Simulation summary

- Al1 Nb3 Ru4 (No. 123), (110) slab, slab thickness = 8.7 Å: GGA-PBEsol (remark: doubtful) density of states within about 0.2 eV of the Fermi level 0.630 states/eV per atom
- Al4 As4 Cd1 Se1 (No. 160): MACE-MPA-0 (machine-learned potential) (remark: without LO-TO splitting) highest zone-center phonon 349 cm-1
- Mg1 Sc1 Zr2 (No. 25), neutral Mg-on-Sc antisite, 32-atom cell, μi = μi(pure element): r²SCAN formation energy 0.2 eV
- Mo1 Si1 V2 (No. 40), neutral missing Mo atom, 32-atom cell, μi = μi(pure element): SCAN+rVV10 (remark: doubtful: it includes the strain energy of another functional's geometry) formation energy 3.2 eV
- Ru4 Sc3 V1 (No. 166), Ti at the vanadium position, 1/4 substitution: r²SCAN lattice constant a 4.443 Å, lattice constant c 21.78 Å, mean distance from the doped site to its 8 nearest neighbours 2.704 Å, change in volume per atom 0.491 %
- Al3 Fe4, slab cut parallel to the (001) plane, ~10 Å thick ({100} of the parent cubic lattice), outermost Al replaced by In: WC density of states within about 0.2 eV of the Fermi level 0.730 states/eV per atom, spin polarisation near the Fermi level -27.13 %, largest spin moment on one atom 2.282 μB
- Al1 Ba1 Ga1 (No. 187), (11-20) slab, slab thickness = 8.9 Å: SCAN+rVV10 computed band gap 0.0 eV
- Al1 Zr4 (No. 87), (110) slab, slab thickness = 19.8 Å: vdW-DF3-opt1 (remark: doubtful: it includes the strain energy of another functional's geometry) surface energy 2.2 J/m2
- Co (R-3m): GGA-PBEsol magnetic moment 1.7 μB/atom [measured: Co (P63/mmc): saturation moment per atom = 1.7 μB (bulk)]
- NpAs2 (P4/nmm), (100) surface, 5.9 Å film: GGA-PBEsol surface energy 1.5 J/m2
- Fe3 Ni2 Pd4 (No. 12): GGA-PBEsol volume 13 Å³/atom
- GaAlSeS (P-3m1), neutral Ga vacancy, 32-atom cell, from the pure elements: r²SCAN+D3(BJ) (remark: doubtful) formation energy 1.7 eV
- Al2 Ca1 Te4, slab cut parallel to the (100) plane, ca. 12 Å thick, in the ordered crystal's own setting, outermost Te sites occupied by S: r²SCAN ionization potential 6.1 eV
- CaCdPH (P63mc), (11-20) surface, 8.4 Å film: GGA-PBEsol ionization potential 4.3 eV
- Al3 As4 Ga1 (No. 160), neutral Ga-on-Al antisite (site 1 of 3), biaxial ε∥ = -2% in (0001) ({111} in cubic indices), 32 atoms/cell: HSE06@PBE computed widest gap near the Fermi level 1.841 eV, computed gap between filled and empty levels 1.841 eV [measured: undoped Ga0.25Al0.75As (alloy, F-43m): band gap = 2.0 eV (300 K, indirect, Schottky barrier photoresponse)]
- Mo1 Pt4 (No. 87): r²SCAN lattice constant a 6.241 Å, lattice constant c 3.911 Å, density 19.11 g/cm³, mean distance to the nearest neighbour 2.747 Å, mean distance from Mo to its 12 nearest neighbours 2.771 Å
- Li2 O1 (No. 225), Se at the Li position, 1/16 substitution: r²SCAN+rVV10 net spin moment of the cell 1 μB, largest spin moment on one atom 0.257 μB
- Cd2 Hg4 S3 Se3 (No. 8): GGA-PBEsol formation energy -0.3 eV/atom
- Ca2Ta2O7 (C2/m): GW (G₀W₀@PBEsol) computed widest gap near the Fermi level 6.292 eV, computed gap between filled and empty levels 6.292 eV
- Li3Ba2NbN4 (C2/c), (001) surface, 4.8 Å film: GGA-PBEsol computed band gap 1.4 eV
- CoPSe (Pbca), (001) surface, 11.1 Å film: HSE12 electron affinity 4.0 eV
- Ge2 Nb1 (No. 153), Mo at the Nb position, 1/9 substitution: vdW-DF3-opt1 (remark: doubtful: it includes the strain energy of another functional's geometry) substitution energy 0.8 eV
- trigonal BaSi2, Na at the Ba position, 11.1% Na-doped: HSE06 density of states within about 0.4 eV of the Fermi level 0.207 states/eV per atom
- As3 Cu4 Sb1 Sr4 (No. 107): HSE06 (remark: doubtful: it includes the strain energy of another functional's geometry) energy of mixing from SrCuAs and SrCuSb in the P4/nmm structure 12.86 meV/atom